Computed values

amorphous InGaZnO4 (cooled at 270 K/ps), O atom (bonded to 1 In, 2 Ga and 1 Zn; 3.59 Å from the defect) at interstitial H (charge -1; as a hydroxyl; nearest metals Ga at 2.4 Å, In at 2.5 Å, Zn at 2.5 Å, In at 2.8 Å and In at 2.8 Å)
functional: DFT-r2SCAN
remark: not checked against measurements; a learned potential made the glass; metals trap two of the electrons, and in HSE06 such forms are almost never as stable as charge +1; includes a lasting rearrangement of the glass; without the cell's charged background, about 0.2 eV higher per unit of positive charge; with the core hole its sign may differ
initial-state O 1s binding-energy shift (relative to its element's mean in the defect-free film): 0.60 eV
initial-state O 1s binding-energy shift (relative to the same atom without the defect): 0.00 eV